crystal  symmetry  system  theory  remark  result
Sr₂AlNbO₆  Fm3̄m, cubic  +3% biaxial strain in the (001) plane  HSE06  -  calculated density 5.327 g/cm^3; average nearest-neighbour interatomic distance 2.102 angstrom; shortest O–X distance (X in the first shell) 1.854 angstrom; maximum distance from O to its first-shell neighbors 2.005 angstrom; ε_⊥ (normal to the (001) plane) -2.017 %
LiCrS2  P-3m1  -  LDA  not the ground state; doubtful: the gap is so narrow that the bands may be crossed or inverted  calculated band gap E_g 0.08 eV
CrRePt₆  P4/mmm, tetragonal  -  PBEsol  -  magnetization M 0.52 Bohr magnetons per atom
Ti₄Au  Fmmm, orthorhombic  -  PET-OMat-S (machine-learned potential)  -  wavenumber of the lowest-lying optical phonon at the Brillouin zone centre (negative if imaginary) 85.14 cm-1